Calculated properties

## TiTaV2O6 [R3]
HSE06 results
remark: doubtful
maximum local spin moment: 2.529 μB